{"formula": "Ga17O21N3", "sg": "Cm", "xc": "HSE", "calculated band gap [eV]": 3.4}
{"formula": "rhombohedral PdTe", "sg": "No. 166", "xc": "rev-vdW-DF2", "density ρ [g/cm3]": 8.16, "decomposition energy (negative if stable) [meV/atom]": 104, "electronic DOS g(E_F) [per eV per atom]": 0.59, "experimental value": "PdTe (kotulskite, nickeline type, P63/mmc): density = 9.18 g/cm³"}
{"formula": "trigonal SrTh₂SiBi₂", "sg": "No. 164", "xc": "r²SCAN+rVV10", "density ρ [g/cm3]": 8.34, "decomposition energy (negative if stable) [meV/atom]": 62, "cohesive energy [eV atom⁻¹]": 4.95, "electronic DOS g(E_F) [per eV per atom]": 0.24}
{"formula": "PbBr2", "sg": "P-3m1", "xc": "r²SCAN+rVV10", "magnetic moment per atom [μ_B/atom]": 0.0}
{"formula": "triclinic Sr₈Ca₇CrO₁₆", "sg": "No. 2", "xc": "r²SCAN0", "magnetic moment per atom [μ_B/atom]": 0.1}
{"formula": "rhombohedral Sc₂Mo₃O₁₂", "sg": "No. 167", "xc": "PBE0", "bandgap calculated with the PBE0 hybrid functional [eV]": 5.88}
{"formula": "rhombohedral Hf₂Nb₂Ge₂C₃", "sg": "No. 166", "xc": "r²SCAN", "shear modulus of elasticity [GPa]": 96, "Young's modulus [GPa]": 247}
{"formula": "triclinic Ag₉Cu₃V₄O₁₆", "sg": "No. 1", "case": "(011)-oriented surface", "xc": "r²SCAN", "remark": "may be polar", "surface energy σ [J/m²]": 0.5}
{"formula": "cubic Fe₃Rh₄Al", "sg": "No. 229", "xc": "r²SCAN", "density ρ [g/cm3]": 9.42, "cohesive energy [eV atom⁻¹]": 5.39, "electronic DOS g(E_F) [per eV per atom]": 0.582}
{"formula": "As2S15", "sg": "C2/c", "xc": "HSE", "calculated smallest direct gap [eV]": 2.86}
{"formula": "orthorhombic Ca₂BN₂H", "sg": "No. 62", "xc": "r²SCAN+U ΔSCF, scaled to measurement", "estimated lowest 4f→5d absorption energy of Ce³⁺ [eV]": 2.25}
{"formula": "cubic FeRh₂Zn", "sg": "No. 225", "case": "(331)-oriented surface", "xc": "r²SCAN", "surface energy σ [J/m²]": 2.3}
{"formula": "monoclinic LiBa₃Cu₅Ag", "sg": "No. 11", "case": "(001)-oriented surface", "xc": "r²SCAN", "surface energy σ [J/m²]": 0.3}
{"formula": "Ca10Bi4O3", "sg": "I4/mmm", "xc": "r²SCAN+rVV10", "elongation of the equilibrium crystal habit": 1, "equilibrium morphology flatness": 1.67, "Wulff area fraction of the main facet family [%]": 46, "weighted surface energy of the Wulff shape [J/m²]": 0.45, "E_form (5 nm NP) [eV atom⁻¹]": -1.653, "sphericity Ψ of the equilibrium particle shape": 0.84}
{"formula": "monoclinic Ag₃BiCu₃O₈", "sg": "No. 12", "xc": "r²SCAN", "magnetic moment per atom [μ_B/atom]": 0.1}
{"formula": "Ag11V12O36", "sg": "Cm", "xc": "r²SCAN", "average volume per atom [Å³ per atom]": 13}
{"formula": "monoclinic Cd₂RuCl₆", "sg": "No. 12", "case": "interstitial H (Hᵢ)", "xc": "the study of a defect in DD-RSH-CAM (with r²SCAN+rVV10's lattice and size correction)", "DD-RSH-CAM defect formation energy of the +1 hydrogen interstitial at the valence band edge (relative to gaseous H₂) [eV]": 0.44}
{"formula": "tetragonal TiAl₂Ge", "sg": "No. 119", "xc": "LDA", "bulk elastic modulus [GPa]": 119}
{"formula": "rhombohedral AlNp₆O₁₂", "sg": "No. 148", "xc": "r²SCAN", "average volume per atom [Å³ per atom]": 14}
{"formula": "trigonal Rb₆Sn₂O₃Br₄", "sg": "No. 164", "xc": "r²SCAN+rVV10", "formation energy [eV atom⁻¹]": -1.8}
{"formula": "monoclinic Hf₈C₄N₃", "sg": "No. 12", "xc": "r²SCAN+rVV10", "bulk elastic modulus [GPa]": 243}
{"formula": "monoclinic LiAg₂P₃S₉", "sg": "No. 12", "xc": "r²SCAN+rVV10", "average volume per atom [Å³ per atom]": 21}
{"formula": "cubic GeSi₇", "sg": "No. 215", "xc": "HSE", "calculated band gap [eV]": 0.9}
{"formula": "monoclinic TaVO₄", "sg": "No. 13", "xc": "r²SCAN+rVV10", "magnetic moment per atom [μ_B/atom]": 0.0}